First-principles data

MeOH adsorbed on α-cristobalite SiO2(101) with 4.9 F per nm², coverage 0.61 per nm², intact / r2SCAN+rVV10 / surface deformation energy 0.07 eV / deformation energy of the adsorbate 0.00 eV / ΔE_int of the deformed adsorbate and slab -0.51 eV / ΔE_c,nl on adsorption (nonlocal dispersion term) -0.15 eV / change in vibrational zero-point energy (ZPE) due to adsorption 0.04 eV / harmonic wavenumber of the highest-frequency adsorbate mode 3802 cm^-1
gas-phase dissociative electron attachment e⁻ + As(tBu) → As + tBu⁻ / PBE0-D3(BJ)//ωB97X-D3(BJ) (remark: not checked against measurements) / thermochemical threshold at 0 K 2.27 eV
Sr-doped monoclinic Hf0.5Zr0.5O2 (P21/c) with Sr on 9.38% of cation sites and charge-compensating vacancies on 4.69% of O sites, stress-free, one quasi-random Zr15Hf14Sr3O61 cell / r2SCAN+rVV10 / monoclinic angle β 97.6 ° / volume per cation site 35.29 Å3
asymmetric 35.4° grain boundary (1 -4 1)/(-11 -4 5) (Σ27) in bcc Nb / RPBE (remark: not checked against measurements; may depend on the cell's size) / interfacial energy of the grain boundary 1.08 J m⁻²
oxygen-deficient monoclinic ZrO2 (P21/c) with La at a cation fraction of 6.25%, compensating vacancies at 1.56% of the oxygen positions and plane-by-plane dopant filling of contiguous cation planes normal to the polar cell's b axis, stress-free, Zr30La2O63 cell / r2SCAN+rVV10 / effective number of nearest neighbors of La 6.4 / mean La bond length 2.380 Å / effective number of nearest neighbors of Zr 6.6 / mean Zr bond length 2.141 Å / effective number of nearest neighbors of O 3.3 / mean O bond length 2.147 Å
reaction MoH2Cp2(g) + 10 H2O2(g) → Mo(s) + 10 CO2(g) + 16 H2(g) / rev-vdW-DF2 (remark: this method missed its lab check, putting depositions too far uphill) / reaction energy (electronic) -26.36 eV / Gibbs reaction energy at 200 °C, all gases at 1 bar each -37.59 eV / Gibbs reaction energy at 300 °C, all gases at 1 bar each -39.34 eV / Gibbs reaction energy at 400 °C, all gases at 1 bar each -41.11 eV
gaseous CoCl3, name: cobalt trichloride / ωB97M-V//ωB97X-D3(BJ) / ΔE for cation relaxation from the neutral equilibrium structure to a rearranged structure -0.83 eV / energy of the relaxed anion relative to the anion at the neutral geometry -0.37 eV
aqueous [Co(NH3)(H2O)5]²⁺, octahedral, quartet / B3LYP-D4/C-PCM with no outer waters / Co–N(NH3) distance 2.113 Å / shortest cobalt–water bond length 2.131 Å / maximum Co–O(water) bond length 2.149 Å
AlN(0001) surface precovered with 3/4 ML NH2 and 1/4 ML NH3 atop Al, with 1.0 HF per nm² then adsorbed, 1.00 nm² cell / r2SCAN+rVV10 (remark: the polar slab has an unscreened field) / ⟨q_Bader⟩ before modification, surface N sites taking up 1 added H -1.53 e / mean Bader charge of surface N bonded to 1 added H, after modification -1.46 e
isolated Cu adatom on Co(0001) whose top layer contains Mg at a fraction of 1/4 / r2SCAN+rVV10 (remark: this method missed its lab check on metal adatoms; the added element's arrangement is assumed) / energy change on adsorbing an isolated atom on the surface (negative if bound) -3.637 eV
(2×1) reconstruction of clean Si(001), band of the Ge-P stretch of PH2 bonded to Ge (one mode per cell) at the reacting site after the step PH3(g) → PH2* + H* (at the two atoms of one dimer (bare Ge and bare Ge)), 2.4 nm² cell / DFT-PBEsol (remark: not checked against measurements; the product may have lower forms; rough, from few k-points) / I_IR per cell (in-plane, x + y) 3.9 km/mol
layered hexagonal phase of GaN containing calcium at 12.5% and zirconium at 12.5% of the cation sites, constrained to stay flat, stress-free, one quasi-random Ga36Ca6Zr6N48 cell / DFT-r2SCAN (remark: not checked against measurements) / ΔE vs. wurtzite (B4) 286.6 meV per formula unit